* LaMnSe3 (space group P21/c): r2SCAN+rVV10 stiffness coefficient c46 -8.5 GPa
* Au5Ge2Te7 (space group C2): r2SCAN+rVV10 DOS at E_F with SOC 0.28 per eV per atom